DFT results

At the RPBE on PBEsol geometries level, the Lomer dislocation in Al [Fm-3m, #225] (Burgers vector 1/2⟨110⟩, line along ⟨110⟩, glide plane (001), core structure: spread on (001), dipole array with cores 42 Å apart) (remark: not checked against measurements) shows a line energy (core and elastic parts) of 0.654 eV/Å.